Computed values

WRu₅Si₄ (P4/mmm) was studied in PBEsol+DMFT, where its maximum long-time d-shell magnetic moment in the paramagnetic phase equals 0.048 μ_B and its maximum equal-time d-shell moment equals 1.445 μ_B.

Within SevenNet-l3i5 (machine-learned potential), PtPd₃Cu₃ (R3̄) is found to have a Voigt–Reuss–Hill shear modulus of 52.98 GPa, an aggregate Young's modulus Y (VRH) of 145.1 GPa, a C11 of 275.5 GPa, a C12 of 152.2 GPa, a C13 of 126.3 GPa and a C33 of 302.5 GPa.

A neutral K interstitial in K2MgCoH6 (P-3) (30-atom cell) was studied in HSEsol, where its D(E) averaged from about 0.4 eV below to about 0.4 eV above EF equals 0.079 states/eV per atom, its spin polarization around the Fermi energy equals 100 %, its net spin magnetic moment per cell equals 4 μ_B and its maximum atom-resolved spin moment equals 1.028 μ_B.

The (101) surface of Ca5Zn4Ga (P4/mmm) (7.1 Å film) was studied in HSE06 (remark: doubtful: it includes the strain energy of another functional's geometry), where its γ_surf equals 0.8 J/m2.

Within LDA, Br substituting for S (next to 3 Ti) in TiMoS2Se2 (P3m1) (1 in 8) is found to have a ΔE_sub of -0.4 eV.

Within revTPSS, Re on the W site in WGe₂ (I4/mmm) (substituted fraction x = 1/9) is found to have a D(E) averaged from about 0.4 eV below to about 0.4 eV above EF of 0.245 states/eV per atom.

Within vdW-DF-cx, Ca₂Au₂PSb (P3m1) (remark: doubtful) is found to have a D(E) averaged from about 0.4 eV below to about 0.4 eV above EF of 0.293 states/eV per atom.

Within rSCAN, O on the S site (6-fold site) in Nb₃S₄ (P6₃/m) (substituted fraction x = 1/16) (remark: doubtful: it includes the strain energy of another functional's geometry) is found to have a ΔE_sub of -0.6 eV.